trigonal lithium hexafluorozirconate
functional: hybrid DFT (HSE06)
computed VBM–CBM gap: 9.1 eV

MgZn5S6 [#21], -2% strain applied along the [001] axis
functional: AM05
computed VBM–CBM gap: 2.5 eV

CuTa4W5 [#123]
functional: PET-OMAD-S (machine-learned potential)
atomic volume: 16 Å³ per atom

tetragonal silver indium selenide, +2.4% strain applied along the [001] axis
functional: hybrid DFT (HSE06)
absorption edge at α = 10 μm⁻¹: 2.516 eV
reflectance (589 nm): 21.68 %
optical constant n at 589 nm: 2.705
extinction coefficient κ (λ = 589 nm): 0.298
optical constant n at 193 nm: 2.240
extinction coefficient κ (λ = 193 nm): 1.522
experiment: unstrained AgInSe2 (chalcopyrite, I-42d): refractive index 2.62 (at 10600 nm)

ScAl2N3 [Amm2]
functional: DFT (PBEsol)
atomic volume: 11 Å³ per atom

MgPbSnTe3 [#156]
functional: DFT (r2SCAN)
direction-averaged hole mass m_h (harmonic mean): 0.166 m_0
isotropic shear modulus μ (Hill approximation): 24.21 GPa
Young's modulus E in the Hill approximation: 61.63 GPa
c11: 74.45 GPa
c12: 28.05 GPa

NiPt3Si8 [#221]
functional: LAK
reflectance (589 nm): 33.87 %
optical constant n at 193 nm: 2.103
extinction coefficient κ (λ = 193 nm): 2.059

ordered In0.25Al0.75N [#6], (001) plane strained biaxially by +2%
functional: DFT (PBEsol)
atomic volume: 12 Å³ per atom

PdSiS2Se [C2/m]
functional: OFR2
remark: doubtful: it includes the strain energy of another functional's geometry
E_form: -0.5 eV per atom

TiNb4 [I4/m], on the lattice of TiMo4
functional: optPBE-vdW
computed VBM–CBM gap: 0.0 eV

NaLi2LuP2 [#164]
functional: MACE-MPA-0 (machine-learned potential)
c44: 46.13 GPa
Hill-averaged Poisson ratio: 0.184
longitudinal sound velocity v_l (polycrystalline): 5.115 km/s
polycrystalline shear wave velocity: 3.184 km/s
Debye temperature from elastic constants: 402.1 K

CaLaAuSSe2 [#63], at p = 6 GPa
functional: DFT (PBEsol)
atomic volume: 22 Å³ per atom